DFT results

Formula	Symmetry	System	Method	Remark	Result
Ta2VN3	No. 155	-	PET-MAD-S 1.6 (machine-learned potential)	-	formation energy per atom -1.4 eV atom⁻¹
Y8GaTe4S3	R-3m	P substituting for Te (site 1 of 2), 1 in 8	LDA	-	D(E) averaged from about 0.4 eV below to about 0.4 eV above EF 0.394 states/eV per atom
RhBi2	P21/c	(010) surface, 6.8 Å film	WC	-	electron affinity 4.0 eV
Ca3Mg4	P63/m	(0001) surface, 5.4 Å film	r²SCAN	-	mean nearest-neighbour distance 3.282 Å; film thickness measured between the outermost atomic centers 3.176 Å; minimum nearest-neighbour distance 3.118 Å
RhMnSe4	No. 10	2D sheet, layer count 1	MS0	doubtful: it includes the strain energy of another functional's geometry	formation energy per atom -0.5 eV atom⁻¹
L12 PtCu3	-	Mo-on-Pt substitution (Mo_Pt), on 1 of 8 sublattice sites	r²SCAN	-	ΔE_sub 2.5 eV
K3AuBr2	Immm	-	r²SCAN	-	bulk modulus K 15 GPa
BeAg2SnS4	No. 121	-	PBEsol	without LO-TO splitting	highest Γ-point phonon frequency 555 cm^-1